monoclinic HfO2(-111), starting from the bare surface, with 2 Cl put in place of O at 0.8 per nm², recoil ejection of HfCl from the surface, outward-normal kick to the whole HfCl group incl. shared ligands, 6 Hf-O and 1 Cl-Hf bonds to the surface, Hf 2.45 Å below the highest atom, 1.31 nm² cell, 0 K by r²SCAN molecular dynamics (remark: not checked against measurements; it probably comes clear as an ion, and the cost of making it neutral is counted; may be off, as the trajectory didn't conserve energy well; it passes close to another atom; the threshold for a recoil of one of its atoms alone could be quite different) -> minimum recoil energy for the Hf to leave as HfClO2 19.3 eV
pristine Al(100) after an uptake of 25.1 F atoms nm⁻², recoil ejection of F from the surface, topmost F, bonded to 2 Al atoms of the slab, initial velocity along the outward normal, 1.27 nm² supercell, T = 0 K by r²SCAN molecular dynamics (remark: this method missed its lab check on differences between elements' cohesive energies; the fragment may still share charge with the slab where its flight was stopped) -> threshold recoil energy E_th 9.48 eV, threshold recoil energy as a multiple of the removal energy without relaxation 1.20
bare p(2×2) buckled-dimer (100) surface of silicon modified by adding 13.5 bromine atoms per square nanometer, recoil ejection of SiBr3 from the surface, 1.18 nm² cell, 0 K, initial velocity along the outward normal given to the whole SiBr3 unit, which is anchored by 1 Si-Si bond and whose Si sits 2.04 Å below the top atom by r²SCAN molecular dynamics (remark: this method missed its lab check on differences between elements' cohesive energies; the threshold for a recoil of one of its atoms alone could be quite different) -> minimum recoil energy for the Si to leave as Si2Br5 2.49 eV